Computed values

Calculations on platinum in an interstitial position (Pt_{i}) in wurtzite GaN (P63mc, hexagonal) (charge +1, spin 1/2, about C1 symmetry, nucleus: Pt with 3 N at 1.95 to 2.45 Å and 5 Ga at 2.23 to 2.67 Å, part of the defect and with the most spin) with HSE06 (remark: transition-metal guests' couplings missed their lab check; much of the isotropic part may be the PAW potential's error; the orbital term is left out, and may be large) yield an average of the three principal values of the ¹⁹⁵Pt hyperfine tensor of -523 MHz.